compound, symmetry, system, theory, remark, ¹⁷O HFC principal value Aii (lowest in magnitude) [MHz], ¹⁷O A-tensor eigenvalue of intermediate magnitude [MHz], largest-magnitude principal value of the ¹⁷O hyperfine tensor [MHz], core contribution to the ¹⁷O Fermi contact term [MHz]
ferroelectric orthorhombic HfO2, -, "titanium-carbon pair (Ti_Hf–C_O), charge -1, spin 1/2, on the O site with 3 Hf at a mean 2.10 Å, about C1 symmetry, nucleus: O with 3 Hf at 2.08 to 2.18 Å and 1 Ti at 2.38 Å, 2.79 Å from the atom with the most spin", HSE06, this charge is never the stable one; the electron may be partly the host's own, -15.2, -15.3, -28.4, 3.14
alpha-Al2O3, R-3c, "Nb on Al's site, charge -1, spin 3/2, about C3 symmetry, nucleus: O with 3 Al at 1.81 to 1.98 Å and 1 Nb at 2.16 Å, 2.16 Å from the atom with the most spin, mean of 3 alike", HSE06, -, 1.59, -1.80, -3.00, 1.07
monoclinic ZrO2, P21/c, "Pt on Zr's site, charge -1, spin 1/2, about C1 symmetry, nucleus: O with 3 Zr at 2.08 to 2.19 Å and 1 Pt at 2.29 Å, 2.29 Å from the atom with the most spin", HSE06, this charge is never the stable one, -79.2, -79.3, -128, 12.5
β-Ga2O3, "C2/m, #12", "gold atom occupying a gallium lattice site, charge +1, spin 1/2, on the Ga site with 6 O at a mean 2.00 Å, about C1 symmetry, nucleus: O with 2 Ga at 1.87 to 2.00 Å and 1 Au at 2.00 Å, 2.0 Å from the atom with the most spin", HSE06, -, -6.38, -6.66, -24.9, 4.53